DFT results

Within r²SCAN, the (116) face of MgCu3Au4 (space group I4/mmm, no. 139) is found to have a specific surface energy of 1.13 J/m2.

Within r²SCAN, the (100) face of ordered Pb3Hf0.125Ti0.875O5 (space group P1, no. 1) is found to have a specific surface energy of 0.38 J/m2.

The (010) face of Hf3InN (space group Cmcm, no. 63) was studied in r²SCAN, where its specific surface energy equals 1.83 J/m2.

The (201) surface of Pb5S2Br6 (space group C2/m) was studied in r2SCAN+rVV10, where its specific surface energy equals 0.21 J/m2.

The (023) face of HfZr2N4 (space group Cmc21, no. 36) was studied in r²SCAN (remark: may be polar), where its specific surface energy equals 1.74 J/m2.

The (110) face of BiScO4 (space group P2/c, no. 13) was studied in PBEsol, where its specific surface energy equals 1.16 J/m2.

The (0001) face of Bi6O8S (space group R-3, no. 148) was studied in r²SCAN, where its specific surface energy equals 0.23 J/m2.

The (11-1) face of Ca7GeRu16O48 (space group Cm, no. 8) was studied in PBEsol (remark: may be polar), where its specific surface energy equals 0.76 J/m2.

Within r²SCAN, the (023) face of Zr3SiC (space group Cmcm, no. 63) is found to have a specific surface energy of 2.15 J/m2.

The (10-10) surface of Fe3InGe2 (space group P6/mmm) was studied in r²SCAN, where its specific surface energy equals 1.39 J/m2.

Within r²SCAN, the (100) face of inverse perovskite Lu3InN is found to have a specific surface energy of 1.27 J/m2.

The (210) surface of Al4SnO7 (space group Pmn21) was studied in r²SCAN, where its specific surface energy equals 1.05 J/m2.

The (041) face of ZrPdAl2 (space group Cmcm, no. 63) was studied in r²SCAN, where its specific surface energy equals 1.80 J/m2.

The (100) face of Bi3Ga5O12 (space group Ia-3d, no. 230) was studied in r²SCAN (remark: may be polar), where its specific surface energy equals 1.43 J/m2.

The (310) face of Pt5Ge2 (space group C2/c, no. 15) was studied in PBEsol, where its specific surface energy equals 1.62 J/m2.

Within r²SCAN, the (011) face of Hf3FeN (space group Cmcm, no. 63) is found to have a specific surface energy of 2.12 J/m2.

Within r²SCAN, the (110) face of Ca2Si5N8 (space group Cc, no. 9) is found to have a specific surface energy of 1.86 J/m2.

The (11-21) face of Sc6FeSb2 (space group P-62m, no. 189) was studied in r²SCAN, where its specific surface energy equals 1.22 J/m2.

The (331) face of ordered Ta0.5Nb0.5Tc (space group Fm-3m, no. 225) was studied in r²SCAN, where its specific surface energy equals 3.27 J/m2.

The (10-1) surface of La6Ir3Ga (space group P21/m) was studied in r²SCAN, where its specific surface energy equals 0.71 J/m2.

The (100) face of K2NiF4-type barium orthoplumbate was studied in r²SCAN, where its specific surface energy equals 0.79 J/m2.

The (230) face of Sc2BiTe (space group Pbcm, no. 57) was studied in r²SCAN, where its specific surface energy equals 0.82 J/m2.

The (011) face of NbNi4 (space group Imma, no. 74) (ISPIN = 1) was studied in r²SCAN, where its specific surface energy equals 2.49 J/m2.

The (101) face of YTa2N4 (space group Pnma, no. 62) was studied in r²SCAN, where its specific surface energy equals 1.74 J/m2.